DFT results

Within B3LYP-D4/C-PCM with no outer waters, the aqueous species Ga(C2H7O7P2)(H2O)4²⁺ (octahedral, singlet, ligand bound by 2 phosphoryl O, protonated at alcohol O and phosphoryl O ×3; ligand, in any protonation state: 1-hydroxyethane-1,1-diphosphonate) is found to have a shortest bond length from Ga to the ligand's phosphoryl O of 1.933 Å, a longest bond length from Ga to the ligand's phosphoryl O of 1.966 Å, a shortest gallium–water bond length of 2.011 angstrom and a longest Ga–O(aqua) distance of 2.018 angstrom.
Within B3LYP-D4/C-PCM with no outer waters, aqueous-phase [Ga(C2H6O7P2)(OH)(H2O)3] (octahedral, singlet, ligand bound by 2 phosphoryl O, protonated at alcohol O and phosphoryl O ×2; ligand, in any protonation state: 1-hydroxyethane-1,1-diphosphonate) is found to have a shortest bond length from Ga to the ligand's phosphoryl O of 1.963 Å, a longest bond length from Ga to the ligand's phosphoryl O of 1.981 Å, a Ga–OH bond length of 1.901 angstrom, a shortest gallium–water bond length of 2.054 angstrom and a longest Ga–O(aqua) distance of 2.075 angstrom.